Calculated properties

rhombohedral KErTe2 (R-3m) by r2SCAN+rVV10 → electron band mass 0.47 m0
NiGa2O4 (Cm) by r2SCAN+U → electron band mass 0.29 m0
ZnSnGe2O6 (C2/c) by r²SCAN → electron band mass 1.10 m0
Ba2ZnP2 (Ibam) by r2SCAN+rVV10 → electron band mass 0.49 m0